Calculated properties

| formula | space group | theory | remark | enthalpy of formation [eV atom⁻¹] |
|---|---|---|---|---|
| SnPdSc | P6$_3$mc, #186 | HSE | doubtful: it includes the strain energy of another functional's geometry | -0.97 |
| Ga$_2$Cs$_2$As$_2$O | C2/m, #12 | GGA-PBEsol | - | -0.86 |
| Hg3SSeTe | P3m1 | DFT-LDA | - | -0.20 |
| WMoSe3Te | P3m1 | r²SCAN+rVV10 | doubtful: it includes the strain energy of another functional's geometry | -0.54 |
| LaLi$_2$CsI$_6$ | R3, #146 | GGA-PBEsol | - | -1.56 |
| ZnCd$_2$BeTe$_4$ | R3m, #160 | DFT-LDA | doubtful: it includes the strain energy of another functional's geometry | -0.29 |
| Na6OPo2 | P-3m1 | MS-B86bl | - | -0.89 |
| VWCSi | Pmm2, #25 | HSE | doubtful: it includes the strain energy of another functional's geometry | -0.09 |
| PrNaSe$_2$ | R$\bar{3}$m, #166 | GGA-PBEsol | - | -1.63 |
| Zn$_3$Pt$_3$Zr$_2$Hf | Amm2, #38 | GGA-PBEsol | - | -0.82 |
| Y$_2$SbTe | R3m, #160 | HSE | - | -1.46 |
| SnCd$_3$Te$_4$ | R$\bar{3}$m, #166 | MACE-MPA-0 (machine-learned potential) | - | -0.32 |
| CdGaAsSe | R3m | mBEEF | - | -0.50 |
| AlSc$_2$YN$_4$ | Cmmm, #65 | PET-OMat-S (machine-learned potential) | - | -1.62 |
| ordered Cs$_{0.5}$Na$_{0.5}$InSi | P4mm, #99 | optB86b-vdW | - | 0.04 |
| Ru$_2$MnTa | P4/mmm, #123 | r²SCAN-L | doubtful: it includes the strain energy of another functional's geometry | -0.33 |
| NiRuV | P$\bar{6}$m2, #187 | r²SCAN | - | -0.08 |
| SnAlS$_2$ | R$\bar{3}$m, #166 | AM05 | - | -0.70 |
| Hg$_2$MgTe$_3$ | Cmc2$_1$, #36 | WC | - | -0.37 |
| GaY$_2$La | P4/mmm, #123 | DFT-LDA | - | -0.32 |
| KNaIn2Br4 | P2/m | BLYP | doubtful: it includes the strain energy of another functional's geometry | -1.31 |
| ordered Cs$_{0.25}$K$_{0.25}$Na$_{0.5}$C | Pmm2, #25 | rMS-RPBEl | - | 0.16 |
| AgRhMg$_4$ | P4/mmm, #123 | r²SCAN | - | -0.29 |
| In$_2$GaZnAu$_4$Ba$_2$ | C222, #21 | r²SCAN+SOC | - | -0.60 |